Calculated properties

According to DFT-r2SCAN, a (10-13)-oriented surface of Co3Be2Si (P-3m1, #164) (without spin polarization) has a surface formation energy of 3.18 J/m2.
According to r2SCAN, from the Fermi surface, VFeCo2 (P4/mmm) has an average Drude plasma frequency of 4.78 eV.
According to DFT-r2SCAN, LaSbSiO6 (P312, #149) has a bulk modulus of 165 GPa.
According to r2SCAN+rVV10, KNbSe2 (P6_3/mmc, #194) has a density ρ of 5.33 g/cm3, a signed distance to the hull of all other phases (positive above) of 7 meV per atom and a cohesive energy of 4.47 eV per atom.